tetragonal magnesium tantalum niobium oxide (MgTaNbO₆) (P4̄2₁m) / PBE0@PBE / calculated smallest direct gap: 5.070 eV